Calculated properties

Task: estimate the rVV10 result for SrBi2O4 (C2/m, monoclinic).
Answer: theoretical largest Eg near the Fermi energy 2.477 eV and theoretical E_LUMO − E_HOMO 2.477 eV

Task: estimate the DFT-r2SCAN result for TiWCoNi (Pmmm, orthorhombic).
Answer: mean atomic volume 13 Å^3/atom

Task: estimate the DFT-PBEsol result for FeCoPt4Ni2 (100) (I4/mmm, tetragonal) (7.6 Å film).
Answer: avg. NN distance rNN 2.557 angstrom, separation of the film's two opposite outermost atomic planes 5.629 angstrom and shortest nearest-neighbor distance 2.540 angstrom

Task: estimate the r2SCAN+rVV10 result for Fe substituting for Rh in V6RhGa (Pm-3) (1 in 4).
Answer: substitution energy E_sub 1.1 eV